First-principles data

Formula & Symmetry & System & Functional & Remark & Result \\
\hline
CsPdBr3 & C2/m & +4.5% biaxial strain in the (100) plane, other dimensions held & r2SCAN+D3(BJ)-ATM & - & elastic strain energy 9.685 meV per atom; average in-plane normal stress (+ tensile, − compressive) 0.828 GPa \\
BaPt4Cd & F-43m & -2% biaxial strain in the (001) plane & PET-MAD-S 1.6 (machine-learned potential) & - & elastic strain energy 9.728 meV per atom; average in-plane normal stress (+ tensile, − compressive) -4.201 GPa \\
monoclinic Cu2SiS3 & Cc & +3.6% uniaxial strain along [001] & GGA-PBEsol & - & elastic strain energy 7.099 meV per atom; applied uniaxial stress (σ > 0 for tension) 3.740 GPa \\
Cd4SSe2Te & R3m & +2% biaxial strain in the (10-10) plane & r²SCAN & - & elastic strain energy 5.122 meV per atom; average in-plane normal stress (+ tensile, − compressive) 1.388 GPa \\
rhombohedral WNa$_3$O$_3$F$_3$ & R3, no. 146 & +2.4% uniaxial deformation along [0001], cell otherwise fixed & GGA-PBEsol & - & elastic strain energy 1.559 meV per atom; applied uniaxial stress (σ > 0 for tension) 1.530 GPa \\
cassiterite (SnO$_2$) & - & [100]–[001] shear strain: +1.5% & r²SCAN & - & elastic strain energy 0.843 meV per atom; shear component of the stress tensor 1.499 GPa \\
rhombohedral ordered Mg$_{0.5}$Zn$_{0.5}$Se$_{0.5}$Te$_{0.5}$ & R3m, no. 160 & biaxially strained by -1.6% in the (0001) plane & r²SCAN & - & elastic strain energy 4.802 meV per atom; average in-plane normal stress (+ tensile, − compressive) -1.729 GPa \\
delafossite CuScO$_2$ & R$\bar{3}$m, no. 166 & -2.4% uniaxial deformation along [1$\bar{1}$00], cell otherwise fixed & r²SCAN & - & elastic strain energy 5.287 meV per atom; applied uniaxial stress (σ > 0 for tension) -5.641 GPa \\
monoclinic Zn$_3$BeSe$_4$ & Pm, no. 6 & biaxially strained by +0.8% in the (010) plane & GGA-PBEsol & - & elastic strain energy 1.077 meV per atom; average in-plane normal stress (+ tensile, − compressive) 1.028 GPa \\
cubic SnRhZrLi & F$\bar{4}$3m, no. 216 & biaxially strained by -2.25% in the (001) plane & SevenNet-l3i5 (machine-learned potential) & - & elastic strain energy 2.225 meV per atom; average in-plane normal stress (+ tensile, − compressive) -0.883 GPa \\
Ga2Se3 & I41md & +2.4% biaxial strain in the (001) plane, other dimensions held & GGA-PBEsol & - & elastic strain energy 7.131 meV per atom; average in-plane normal stress (+ tensile, − compressive) 1.635 GPa \\
tetragonal Ca$_4$AsSeSCl & I$\bar{4}$m2, no. 119 & ε_[100] = -1%, uniaxial & DFT-LDA & - & elastic strain energy 0.961 meV per atom; applied uniaxial stress (σ > 0 for tension) -1.327 GPa \\
cubic RuMn$_4$Ta & F$\bar{4}$3m, no. 216 & biaxially strained by -1% in the (111) plane & MACE-MPA-0 (machine-learned potential) & - & elastic strain energy 2.535 meV per atom; average in-plane normal stress (+ tensile, − compressive) -3.407 GPa \\
tetragonal PbZnP$_2$ & I$\bar{4}$2d, no. 122 & biaxially strained by +3% in the (001) plane & PET-OMat-S+D3(BJ) (machine-learned potential) & - & elastic strain energy 10.52 meV per atom; average in-plane normal stress (+ tensile, − compressive) 2.312 GPa \\
cubic Be$_4$Se$_3$O & P$\bar{4}$3m, no. 215 & ε_[110] = -2%, uniaxial & r²SCAN & - & elastic strain energy 3.281 meV per atom; applied uniaxial stress (σ > 0 for tension) -3.793 GPa \\
rhombohedral ordered In$_{1.5}$Ga$_{0.5}$S$_{1.5}$Se$_{1.5}$ & R3, no. 146 & -3% (0001) biaxial strain, out-of-plane dimension fixed & DFT-LDA & - & elastic strain energy 26.66 meV per atom; average in-plane normal stress (+ tensile, − compressive) -6.848 GPa \\
rhombohedral ordered In$_{0.6}$Al$_{0.4}$As$_{0.2}$Sb$_{0.8}$ & R3m, no. 160 & biaxially strained by +2% in the (10$\bar{1}$0) plane & r²SCAN & - & elastic strain energy 7.401 meV per atom; average in-plane normal stress (+ tensile, − compressive) 1.838 GPa \\
trigonal ZrKCsF$_6$ & P312, no. 149 & biaxially strained by -1.5% in the (10$\bar{1}$0) plane & GGA-PBEsol & - & elastic strain energy 0.669 meV per atom; average in-plane normal stress (+ tensile, − compressive) -0.312 GPa \\
CaMg2N2 & P-3m1 & -2.25% uniaxial strain along [0001] & CHGNet 0.3.0 (machine-learned potential) & - & elastic strain energy 1.966 meV per atom; applied uniaxial stress (σ > 0 for tension) -1.856 GPa \\
rhombohedral Sb$_4$Se$_3$ & R$\bar{3}$m, no. 166 & +2% uniaxial deformation along [1$\bar{1}$00], cell otherwise fixed & rVV10 & - & elastic strain energy 2.954 meV per atom; applied uniaxial stress (σ > 0 for tension) 1.557 GPa \\
Pb3Sn3S4Se2 & P3m1 & +2% uniaxial strain along [0001] & DFT-LDA & - & elastic strain energy 1.519 meV per atom; applied uniaxial stress (σ > 0 for tension) 0.932 GPa \\
monoclinic KHS & P2$_1$/m, no. 11 & +2.4% (001) biaxial strain, out-of-plane dimension fixed & DFT-LDA & doubtful: it relaxed to a cell whose proportions differ from the given one's by over 8% & elastic strain energy 3.737 meV per atom; average in-plane normal stress (+ tensile, − compressive) 1.128 GPa \\
Mg2PbS3 & P-3m1 & +2% biaxial strain in the (0001) plane, other dimensions held & r²SCAN & - & elastic strain energy 7.741 meV per atom; average in-plane normal stress (+ tensile, − compressive) 2.984 GPa \\
rhombohedral ordered Mg$_{0.25}$Zn$_{0.75}$S$_{0.5}$Se$_{0.5}$ & R3m, no. 160 & ε_[0001] = +0.5%, uniaxial & GGA-PBEsol & - & elastic strain energy 0.170 meV per atom; applied uniaxial stress (σ > 0 for tension) 0.505 GPa \\
monoclinic ordered Cs$_{0.5}$K$_{0.5}$AgO$_2$ & C2, no. 5 & biaxially strained by -1% in the (001) plane & r2SCAN+D3(BJ) & - & elastic strain energy 0.678 meV per atom; average in-plane normal stress (+ tensile, − compressive) -0.496 GPa \\
monoclinic Ca$_5$B$_3$O$_9$F & Cm, no. 8 & ε_[010] = -0.75%, uniaxial & MACE-MPA-0 (machine-learned potential) & - & elastic strain energy 0.263 meV per atom; applied uniaxial stress (σ > 0 for tension) -0.864 GPa \\
rhombohedral B$_2$AsSb & R3m, no. 160 & ε_[1$\bar{1}$00] = -3%, uniaxial & PET-MAD-S 1.6 (machine-learned potential) & - & elastic strain energy 11.29 meV per atom; applied uniaxial stress (σ > 0 for tension) -7.478 GPa \\
rhombohedral ordered Sc$_{0.25}$Ga$_{0.25}$Al$_{0.5}$N & R3m, no. 160 & +2.25% (0001) biaxial strain, out-of-plane dimension fixed & GGA-PBEsol & - & elastic strain energy 14.63 meV per atom; average in-plane normal stress (+ tensile, − compressive) 8.892 GPa \\
tetragonal ordered BeSn$_{0.5}$Si$_{0.5}$As$_2$ & I$\bar{4}$, no. 82 & biaxially strained by +0.8% in the (110) plane & PET-OMat-S (machine-learned potential) & - & elastic strain energy 1.303 meV per atom; average in-plane normal stress (+ tensile, − compressive) 1.208 GPa \\
vacancy-ordered double perovskite SnRb$_2$Br$_6$ & - & biaxially strained by +0.75% in the (001) plane & PET-MAD-S 1.6 (machine-learned potential) & - & elastic strain energy 0.093 meV per atom; average in-plane normal stress (+ tensile, − compressive) 0.084 GPa \\
stannite-type SnCdCu$_2$Se$_4$ & - & ε_[001] = +3%, uniaxial & r²SCAN & - & elastic strain energy 2.554 meV per atom; applied uniaxial stress (σ > 0 for tension) 1.164 GPa \\
tetragonal InRhHf$_4$ & P4/mmm, no. 123 & +2.4% (001) biaxial strain, out-of-plane dimension fixed & PET-OMAD-S (machine-learned potential) & - & elastic strain energy 17.90 meV per atom; average in-plane normal stress (+ tensile, − compressive) 5.728 GPa \\